Crystal	Case	Theory	Remark	Result
substitutional C on the Ga site near the interface of Al2O3 on GaN(0001)	5.9 Å deep in GaN, interface 1, Ga-face (0001) GaN/Al2O3	TASK	one site in one model; shallow levels aren't counted	thermodynamically stable charge state for EF at the GaN valence band maximum 1 e; q (EF at GaN CBM) 0.00 e
non-crystalline In–Ga–Zn oxide with [In]:[Ga]:[Zn] = 10:1:1	O atom (bonded to 2 In and 1 Ga; 3.03 Å from the defect) at an O vacancy with one H 3.6 Å away (charge -1; as H on metal; the missing O was bonded to 3 In and 1 Zn; the metals nearest to the vacant site are In at 1.7 Å, In at 2.0 Å, In at 2.3 Å, In at 3.5 Å and In at 3.9 Å)	HSE06 on r²SCAN geometries	such values missed their lab check; a learned potential made the glass; it may ionize in a larger cell; metals trap two of the electrons, and in HSE06 such forms are almost never as stable as charge +1	oxygen-17 quadrupolar coupling C_Q 4.52 MHz